Compound & Symmetry & Theory & Remark & E$_{g}$^dir − E$_{g}$ (DD-r2SCANH) [eV] \\
\hline
ZnAl$_{2}$S$_{4}$ & Fd-3m & DD-r2SCANH with spin-orbit coupling & - & 0.00 \\
RbNb$_{3}$O$_{8}$ & P2$_{1}$/m & DD-r2SCANH with spin-orbit coupling & - & 0.09 \\
TlBSe$_{3}$ & Cc & DD-r2SCANH with spin-orbit coupling & - & 0.53 \\
Bi$_{3}$ScO$_{6}$ & R-3 & DD-r2SCANH with spin-orbit coupling & - & 0.08 \\
ZnBeS2 & R3m & DD-r2SCANH with spin-orbit coupling & - & 0.67 \\
Li$_{5}$InSe$_{4}$ & Pmmn & DD-r2SCANH with spin-orbit coupling & - & 0.00 \\
CuAlTeS & I212121 & DD-r2SCANH with spin-orbit coupling & - & 0.00 \\
Li2Ga3SbO8 & P4332 & DD-r2SCANH with spin-orbit coupling & - & 0.03 \\
LiDyW2O8 & P2/c & DD-r2SCANH & 4f levels left out & 0.12 \\
NaBa$_{4}$Ga$_{2}$B$_{8}$O$_{18}$Br$_{3}$ & P4$_{2}$nm & DD-r2SCANH with spin-orbit coupling & - & 0.00 \\
ordered ZnSe$_{0.2}$S$_{0.8}$ & I-4m2 & DD-r2SCANH with spin-orbit coupling & - & 0.00 \\
Ba$_{2}$CdP$_{2}$ & Cmc2$_{1}$ & DD-r2SCANH with spin-orbit coupling & - & 0.00 \\
VSbO$_{4}$ & Pbcn & DD-r2SCANH with spin-orbit coupling & - & 0.01 \\
LiScGeO4 & Pnma & DD-r2SCANH with spin-orbit coupling & - & 0.00 \\
monoclinic RbTaO$_{3}$ & - & DD-r2SCANH with spin-orbit coupling & - & 0.10 \\
CaSiSbP & I212121 & DD-r2SCANH with spin-orbit coupling & - & 0.04 \\